A (110) slab of Li2CaGe in Fm-3m, No. 225 (13.9 Å film) was studied in r²SCAN, where its surface energy γ equals 0.8 J/m^2.

Within PET-OMAD-S (machine-learned potential), a free-standing 2D crystal of SnSSe in C2/c, No. 15 (1 layer) (remark: doubtful: it includes the strain energy of another functional's geometry) is found to have a ΔH_f of -0.4 eV atom⁻¹.

Co substituting for Ti (site 2 of 3) in Ti2S3 in R-3 (1 in 12) was studied in GGA-PBEsol (remark: doubtful), where its total spin moment per cell equals 1.812 μ_B.

Within SOGGA, SnPt11Al4 in Pm, No. 6 (close pair) is found to have an electronic density of states near the Fermi level (within about 0.4 eV) of 0.259 states/eV per atom.

The (010) surface of SrCuBiSe3 in P21/m (8.2 Å film) was studied in r²SCAN, where its calculated band gap equals 1.3 eV.

KCrSeTe in R3m, No. 160 was studied in r²SCAN, where its largest local spin magnetic moment μ_spin equals 3.241 μ_B.

Within CAM-B3LYP, a V_Fr^{0} center (next to 1 Au and 5 Cl) in Fr4AuCl3 in Cmmm, No. 65 (32-atom cell) is found to have a calculated largest energy gap near the Fermi level of 3.528 eV, a total spin moment per cell of 1 μ_B and a largest local spin magnetic moment μ_spin of 0.452 μ_B.

Within r2SCAN+D3(BJ), a (100) slab of K2CdGeSe4 in I-42m, No. 121 (11.9 Å film) (remark: doubtful: it includes the strain energy of another functional's geometry) is found to have a surface energy γ of 0.4 J/m^2.